Computed values

HfS2Se2Te2Zr2 in C2
functional: r2SCAN+D3(BJ)
mixing energy relative to Hf3S2Se2Te2 and Zr3S2Se2Te2 in the C2 structure: 0.707 meV per atom